Simulation summary

| Formula | Symmetry | Method | Remark | Result |
|---|---|---|---|---|
| Mn3Sc2Ge | P6_3/mmc, #194 | MACE-MPA-0 (machine-learned potential) | - | Voigt–Reuss–Hill shear modulus 47.17 GPa; polycrystalline Young's modulus (Hill) 125.6 GPa; elastic stiffness c11 177.2 GPa; elastic stiffness c12 106.7 GPa; elastic stiffness c13 75.36 GPa; elastic stiffness c33 249.1 GPa |
| Mo3MnV4 | Im-3m, #229 | PET-OMat-S (machine-learned potential) | - | Voigt–Reuss–Hill shear modulus 66.04 GPa; polycrystalline Young's modulus (Hill) 179.9 GPa; ω_max(Γ) of the simulation cell 303.5 cm⁻¹; energy relative to the composition-weighted average of VMo and VMn in their Pm-3m forms 39.56 meV/atom; VRH Poisson's ratio 0.362; isotropic aggregate VP 6.113 km s⁻¹ |
| RhTiSi | Pnma, #62 | PET-OMat-S (machine-learned potential) | - | Voigt–Reuss–Hill shear modulus 82.47 GPa; polycrystalline Young's modulus (Hill) 214.8 GPa; VRH Poisson's ratio 0.302; isotropic aggregate VP 6.544 km s⁻¹; S-wave velocity of the polycrystalline material 3.482 km s⁻¹; elastic Debye temperature θD 474.4 K |
| Cd2Ag4SiGeS8 | Pm, #6 | PET-OMAD-S+D3(BJ) (machine-learned potential) | - | Voigt–Reuss–Hill shear modulus 15.19 GPa; polycrystalline Young's modulus (Hill) 42.35 GPa; ω_max(Γ) of the simulation cell 520.9 cm⁻¹; energy relative to the composition-weighted average of Ag2CdSiS4 and Ag2CdGeS4 in their Pmn21 forms 0.389 meV/atom; VRH Poisson's ratio 0.394; isotropic aggregate VP 4.176 km s⁻¹ |
| Ni5Pt2Fe5 | C2/m, #12 | MACE-MPA-0 (machine-learned potential) | - | Voigt–Reuss–Hill shear modulus 86.27 GPa; polycrystalline Young's modulus (Hill) 225.9 GPa; VRH Poisson's ratio 0.309; isotropic aggregate VP 5.374 km s⁻¹; S-wave velocity of the polycrystalline material 2.823 km s⁻¹; elastic Debye temperature θD 407.1 K |
| Ni3Pt3Co | R3m, #160 | PET-OMat-S (machine-learned potential) | - | Voigt–Reuss–Hill shear modulus 87.96 GPa; polycrystalline Young's modulus (Hill) 232.1 GPa; elastic stiffness c11 371.6 GPa; elastic stiffness c12 160.1 GPa; elastic stiffness c13 132.2 GPa; elastic stiffness c33 339.7 GPa |
| GaNiLa | P6_3/mmc, #194 | PET-OMat-S (machine-learned potential) | doubtful: it relaxed to a cell whose proportions differ from the given one's by over 8% | Voigt–Reuss–Hill shear modulus 14.56 GPa; polycrystalline Young's modulus (Hill) 40.89 GPa; elastic stiffness c11 105.4 GPa; elastic stiffness c12 80.65 GPa; elastic stiffness c13 62.44 GPa; elastic stiffness c33 65.91 GPa |
| Sc2AsPO6 | R3m, #160 | SevenNet-0 (machine-learned potential) | - | Voigt–Reuss–Hill shear modulus 24.04 GPa; polycrystalline Young's modulus (Hill) 64.43 GPa; elastic stiffness c11 135.2 GPa; elastic stiffness c12 75.83 GPa; elastic stiffness c13 39.43 GPa; elastic stiffness c33 72.80 GPa |
| Mg2Cd3ZnTe6 | Cm | PBEsol | - | Voigt–Reuss–Hill shear modulus 14.20 GPa; polycrystalline Young's modulus (Hill) 38.16 GPa; VRH Poisson's ratio 0.343 |
| Zn2Cd3MgTe4S2 | Cm, #8 | PET-OMat-S (machine-learned potential) | - | Voigt–Reuss–Hill shear modulus 16.30 GPa; polycrystalline Young's modulus (Hill) 43.24 GPa; ω_max(Γ) of the simulation cell 343.4 cm⁻¹; energy relative to the composition-weighted average of MgCd3Zn2S6 and MgCd3Zn2Te6 in their Cm forms 31.61 meV/atom; VRH Poisson's ratio 0.327; isotropic aggregate VP 3.587 km s⁻¹ |
| Ba2SiSe3S2 | Cm, #8 | MACE-MPA-0 (machine-learned potential) | - | Voigt–Reuss–Hill shear modulus 8.91 GPa; polycrystalline Young's modulus (Hill) 23.73 GPa; ω_max(Γ) of the simulation cell 482.1 cm⁻¹; VRH Poisson's ratio 0.332; isotropic aggregate VP 2.927 km s⁻¹; S-wave velocity of the polycrystalline material 1.467 km s⁻¹ |
| Zn2PSb2As | Cc, #9 | PET-OMAD-S (machine-learned potential) | - | Voigt–Reuss–Hill shear modulus 21.69 GPa; polycrystalline Young's modulus (Hill) 57.75 GPa; ω_max(Γ) of the simulation cell 337.8 cm⁻¹; energy relative to the composition-weighted average of Zn2PSb3 and Zn2PAs3 in their Cmc21 forms -2.812 meV/atom; VRH Poisson's ratio 0.332; isotropic aggregate VP 4.016 km s⁻¹ |
| Na5AsO4Te | P4/nmm, #129 | MACE-MPA-0+D3(BJ) (machine-learned potential) | - | Voigt–Reuss–Hill shear modulus 15.58 GPa; polycrystalline Young's modulus (Hill) 40.39 GPa; elastic stiffness c11 50.92 GPa; elastic stiffness c12 26.93 GPa; elastic stiffness c13 24.59 GPa; elastic stiffness c33 44.65 GPa |
| RhIr3Sr2 | R-3m, #166 | PET-MAD-S 1.6 (machine-learned potential) | - | Voigt–Reuss–Hill shear modulus 47.40 GPa; polycrystalline Young's modulus (Hill) 127.8 GPa; elastic stiffness c11 205.3 GPa; elastic stiffness c12 130.9 GPa; elastic stiffness c13 92.62 GPa; elastic stiffness c33 223.6 GPa |
| AlCo2RuC | P4/mmm, #123 | r²SCAN | doubtful | Voigt–Reuss–Hill shear modulus 127.7 GPa; polycrystalline Young's modulus (Hill) 323.4 GPa; elastic stiffness c11 380.9 GPa; elastic stiffness c12 161.7 GPa; elastic stiffness c13 115.6 GPa; elastic stiffness c33 535.3 GPa |
| Zn4RhCo7B4 | P1, #1 | PET-OMat-S (machine-learned potential) | - | Voigt–Reuss–Hill shear modulus 82.39 GPa; polycrystalline Young's modulus (Hill) 214.8 GPa; ω_max(Γ) of the simulation cell 660.8 cm⁻¹; energy relative to the composition-weighted average of Rh2ZnB and Co2ZnB in their Cmcm forms 12.83 meV/atom; VRH Poisson's ratio 0.304; isotropic aggregate VP 5.976 km s⁻¹ |
| Ga2Cu6Cd3Mg | P3m1, #156 | SevenNet-l3i5 (machine-learned potential) | - | Voigt–Reuss–Hill shear modulus 23.60 GPa; polycrystalline Young's modulus (Hill) 65.75 GPa; ω_max(Γ) of the simulation cell 265.7 cm⁻¹; energy relative to the composition-weighted average of Mg2Cu3Ga and Cd2Cu3Ga in their P63/mmc forms -5.527 meV/atom; VRH Poisson's ratio 0.393; isotropic aggregate VP 4.090 km s⁻¹ |
| Zn2AuBaSi | I4mm, #107 | PET-OMat-S (machine-learned potential) | - | Voigt–Reuss–Hill shear modulus 25.20 GPa; polycrystalline Young's modulus (Hill) 65.99 GPa; elastic stiffness c11 90.61 GPa; elastic stiffness c12 32.07 GPa; elastic stiffness c13 46.94 GPa; elastic stiffness c33 87.54 GPa |
| Sr3SiCl2 | Immm, #71 | PBEsol | - | Voigt–Reuss–Hill shear modulus 16.63 GPa; polycrystalline Young's modulus (Hill) 40.92 GPa; VRH Poisson's ratio 0.231; isotropic aggregate VP 3.762 km s⁻¹; S-wave velocity of the polycrystalline material 2.226 km s⁻¹; elastic Debye temperature θD 236.7 K |
| CdCaBaSb2 | Cmc2_1, #36 | PET-OMat-S (machine-learned potential) | - | Voigt–Reuss–Hill shear modulus 20.45 GPa; polycrystalline Young's modulus (Hill) 50.90 GPa; VRH Poisson's ratio 0.245; isotropic aggregate VP 3.405 km s⁻¹; S-wave velocity of the polycrystalline material 1.980 km s⁻¹; elastic Debye temperature θD 202.0 K |
| Ni3CuCo4P4 | I-42m, #121 | PET-OMat-S (machine-learned potential) | - | Voigt–Reuss–Hill shear modulus 61.87 GPa; polycrystalline Young's modulus (Hill) 167.9 GPa; ω_max(Γ) of the simulation cell 473.4 cm⁻¹; energy relative to the composition-weighted average of CoNiP and CoCuP in their P4/nmm forms -1.396 meV/atom; VRH Poisson's ratio 0.357; isotropic aggregate VP 6.090 km s⁻¹ |
| CsPbInBr6 | P312 | SevenNet-l3i5 (machine-learned potential) | - | Voigt–Reuss–Hill shear modulus 3.39 GPa; polycrystalline Young's modulus (Hill) 8.89 GPa; elastic stiffness c11 17.93 GPa; elastic stiffness c12 10.98 GPa; elastic stiffness c13 5.03 GPa; elastic stiffness c33 6.55 GPa |
| Ru3GaAl2 | Cmmm | SevenNet-0 (machine-learned potential) | - | Voigt–Reuss–Hill shear modulus 55.31 GPa; polycrystalline Young's modulus (Hill) 149.9 GPa; VRH Poisson's ratio 0.355; isotropic aggregate VP 5.349 km s⁻¹; S-wave velocity of the polycrystalline material 2.535 km s⁻¹; elastic Debye temperature θD 354.6 K |
| NiAu4 | I4/m | MACE-MPA-0 (machine-learned potential) | - | Voigt–Reuss–Hill shear modulus 26.59 GPa; polycrystalline Young's modulus (Hill) 75.07 GPa; elastic stiffness c11 170.2 GPa; elastic stiffness c12 115.8 GPa; elastic stiffness c13 136.8 GPa; elastic stiffness c33 159.4 GPa |
| HfTiZr6Pd4 | I4mm | PET-OMAD-S (machine-learned potential) | - | Voigt–Reuss–Hill shear modulus 34.16 GPa; polycrystalline Young's modulus (Hill) 93.93 GPa; ω_max(Γ) of the simulation cell 228.7 cm⁻¹; energy relative to the composition-weighted average of HfZr3Pd2 and TiZr3Pd2 in their P4mm forms 5.132 meV/atom; VRH Poisson's ratio 0.375; isotropic aggregate VP 4.407 km s⁻¹ |
| Co4Fe5Si3 | Imm2, #44 | SevenNet-0 (machine-learned potential) | - | Voigt–Reuss–Hill shear modulus 48.65 GPa; polycrystalline Young's modulus (Hill) 135.4 GPa; ω_max(Γ) of the simulation cell 360.9 cm⁻¹; energy relative to the composition-weighted average of Fe3Si and Co3Si in their Fm-3m forms -56.26 meV/atom; VRH Poisson's ratio 0.392; isotropic aggregate VP 6.033 km s⁻¹ |
| Al3PtCo2Zr3 | P-62m, #189 | MACE-MPA-0 (machine-learned potential) | - | Voigt–Reuss–Hill shear modulus 48.64 GPa; polycrystalline Young's modulus (Hill) 131.1 GPa; elastic stiffness c11 204.1 GPa; elastic stiffness c12 97.77 GPa; elastic stiffness c13 130.4 GPa; elastic stiffness c33 165.0 GPa |
| Pd5CoFe6 | Immm, #71 | EAM (force field) | - | Voigt–Reuss–Hill shear modulus 51.72 GPa; polycrystalline Young's modulus (Hill) 140.9 GPa; VRH Poisson's ratio 0.362; isotropic aggregate VP 4.938 km s⁻¹; S-wave velocity of the polycrystalline material 2.298 km s⁻¹; elastic Debye temperature θD 327.0 K |
| CuPd2Hf | Pmmn, #59 | PET-OMAD-S (machine-learned potential) | - | Voigt–Reuss–Hill shear modulus 57.76 GPa; polycrystalline Young's modulus (Hill) 155.8 GPa; VRH Poisson's ratio 0.349; isotropic aggregate VP 4.452 km s⁻¹; S-wave velocity of the polycrystalline material 2.144 km s⁻¹; elastic Debye temperature θD 290.8 K |
| Zn2PdAgTi8 | I4/mmm, #139 | PET-OMat-S (machine-learned potential) | - | Voigt–Reuss–Hill shear modulus 45.33 GPa; polycrystalline Young's modulus (Hill) 119.5 GPa; ω_max(Γ) of the simulation cell 282.4 cm⁻¹; energy relative to the composition-weighted average of Ti4AgZn and Ti4PdZn in their P4/mmm forms 8.898 meV/atom; VRH Poisson's ratio 0.318; isotropic aggregate VP 5.280 km s⁻¹ |
| Mg2Ni3In | P63/mmc | MACE-MPA-0 (machine-learned potential) | - | Voigt–Reuss–Hill shear modulus 31.56 GPa; polycrystalline Young's modulus (Hill) 84.79 GPa; elastic stiffness c11 138.4 GPa; elastic stiffness c12 60.26 GPa; elastic stiffness c13 65.90 GPa; elastic stiffness c33 152.8 GPa |
| SnSi3Ge4C8 | Fmm2, #42 | PET-OMat-S (machine-learned potential) | - | Voigt–Reuss–Hill shear modulus 144.2 GPa; polycrystalline Young's modulus (Hill) 337.8 GPa; ω_max(Γ) of the simulation cell 799.5 cm⁻¹; energy relative to the composition-weighted average of SiGeC2 and SnGeC2 in their P-4m2 forms 14.01 meV/atom; VRH Poisson's ratio 0.171; empirical-model Hv 21.77 GPa |